Simulation summary

ZrCoNiAl (F4̄3m); r2SCAN meta-GGA; calculated Eg 0.00 eV
ReRuP (P6̄2m); r2SCAN meta-GGA; total magnetic moment per atom 0.00 μB/atom